The reaction O-H* + MoCl5 → O-MoCl4* + HCl at a full inhibitor layer of HCOOH (bound by HCOOH + OH* → CHO2* + H2O; 4.1 per nm²), less one molecule per cell, on amorphous SiO2 with 4.1 OH per nm² (1.45 nm² cell, gas at 10 Pa) was studied in transition-state theory on optB88-vdW//r²SCAN+rVV10 (remark: not checked against measurements; one patch of a glass that a learned potential made; the slab has a lower form; with estimated vibrations), where its log10 of the surface reaction rate constant relative to the adsorbed state, k in s⁻¹, T = 400 °C equals 0.1.
The reaction O-H* + MoCl5 → O-MoCl4* + HCl at a full inhibitor layer of benzotriazole (bound by benzotriazole + OH* → C6H4N3* + H2O; 3.6 per nm²) on amorphous Al2O3 with 7.2 OH per nm² (1.11 nm² cell, gas at 10 Pa) was studied in transition-state theory on optB88-vdW//r²SCAN+rVV10 (remark: not checked against measurements; a structure isn't fully relaxed; from a constrained structure, not a true saddle; one patch of a glass that a learned potential made; the slab has a lower form; with estimated vibrations), where its log10 of the surface reaction rate constant relative to the adsorbed state, k in s⁻¹, T = 400 °C equals -19.4.
Within transition-state theory on rev-vdW-DF2//r²SCAN+rVV10, the reaction MoCl5 → MoCl4* + Cl* at a full inhibitor layer of butylphosphonic acid (bound by BuPO3H2 + OH* → PC4H10O3* + H2O; 3.3 per nm²) on amorphous HfO2 with 6.7 OH/nm² (1.19 nm² periodic slab, gas held at 10 Pa) (remark: not checked against measurements; an unconfirmed saddle; one patch of a glass that a learned potential made; with estimated vibrations) is found to have a log10 of the surface reaction rate constant relative to the adsorbed state, k in s⁻¹, T = 400 °C of 2.0.
Within transition-state theory on rev-vdW-DF2//r²SCAN+rVV10, the reaction HfCp(NMe2)3 → Hf(C5H5)(NMe2)2* + NMe2* (HfCp(NMe2)3 = (cyclopentadienyl)tris(dimethylamido)hafnium) at a full inhibitor layer of 1-hexyne (bound by BuCCH → C6H9* + ½ H2; 6.1 per nm²), less one molecule per cell, on clean (111) surface of copper (1.48 nm² periodic slab, gas held at 10 Pa) (remark: not checked against measurements; a surface atom is drawn up, over an unknown barrier; from a constrained structure, not a true saddle; with estimated vibrations) is found to have a log10 of the surface reaction rate constant relative to the adsorbed state, k in s⁻¹, T = 250 °C of -33.3.
Within transition-state theory on HSE06-D3(BJ)//r²SCAN+rVV10, the reaction [C2H3O2]* + HfCp(NMe2)3 → NMe2* + [C2H3O2]Hf(C5H5)(NMe2)2 (HfCp(NMe2)3 = (cyclopentadienyl)tris(dimethylamido)hafnium) at a full inhibitor layer of acetic acid (bound by AcOH + NH2* → C2H3O2* + NH3; 4.3 per nm²) on a-Si3N4 with 4.3 NH2/nm² and 4.3 NH/nm² (1.16 nm² periodic slab, gas held at 10 Pa) (remark: not checked against measurements; a higher saddle may lie on the way; its edge-sharing tetrahedra may be unusually reactive; one patch of a glass that a learned potential made; the slab has a lower form; with estimated vibrations) is found to have a log10 of the surface reaction rate constant relative to the adsorbed state, k in s⁻¹, T = 250 °C of -22.2.
Within transition-state theory on optB88-vdW//r²SCAN+rVV10, the reaction Ru(EtCp)2 → Ru(EtCp)* + EtCp* (Ru(EtCp)2 = bis(ethylcyclopentadienyl)ruthenium) at a full inhibitor layer of acetylacetone (enol) (bound by Hacac → C5H7O2* + ½ H2; 2.7 per nm²) on clean (110) surface of tungsten (1.48 nm² periodic slab, gas held at 10 Pa) (remark: not checked against measurements; a structure isn't fully relaxed; from a constrained structure, not a true saddle; the inhibitors move aside, over an unknown barrier; with estimated vibrations) is found to have a log10 of the surface reaction rate constant relative to the adsorbed state, k in s⁻¹, T = 250 °C of -37.2.
Within transition-state theory on optB88-vdW//r²SCAN+rVV10, the reaction Hf(NMe2)4 → Hf(NMe2)3* + NMe2* (Hf(NMe2)4 = tetrakis(dimethylamido)hafnium) at a full inhibitor layer of diethyl sulfide (bound by Et2S → C2H5S* + C2H5*; 2.5 per nm²), less one molecule per cell, on clean (0001) surface of ruthenium (1.57 nm² periodic slab, gas held at 10 Pa) (remark: not checked against measurements; the inhibitors move aside, over an unknown barrier; the top may be a constrained point on the way into the layer; with estimated vibrations) is found to have a log10 of the surface reaction rate constant relative to the adsorbed state, k in s⁻¹, T = 250 °C of 3.5.
The reaction O-H* + Ru(PhEt)(Et-chd) → O-Ru(PhEt)(Et-chd·H)* (Ru(PhEt)(Et-chd) = (1-ethyl-1,4-cyclohexadiene)(ethylbenzene)ruthenium) on hydroxylated m-ZrO2(-111) slab carrying 4.5 bridging OH per nm² (1.33 nm² periodic slab, gas held at 10 Pa) was studied in transition-state theory on HSE06-D3(BJ)//r²SCAN+rVV10 (remark: r2SCAN+rVV10 missed its lab check on sticking probabilities; a lower path may exist; with estimated vibrations), where its log10 of the surface reaction rate constant relative to the adsorbed state, k in s⁻¹, T = 250 °C equals -2.1.
Within transition-state theory on optB88-vdW//r²SCAN+rVV10, the reaction Mo(NMe2)4 → Mo(NMe2)3* + NMe2* (Mo(NMe2)4 = tetrakis(dimethylamido)molybdenum) at a full inhibitor layer of aniline (bound by aniline → C6H6N* + ½ H2; 2.6 per nm²), less one molecule per cell, on bare Mo(110) (1.54 nm² cell, gas at 10 Pa) (remark: not checked against measurements; an unconfirmed saddle; its electronic state is in doubt; with estimated vibrations) is found to have a log10 of the surface reaction rate constant relative to the adsorbed state, k in s⁻¹, T = 250 °C of -2.6.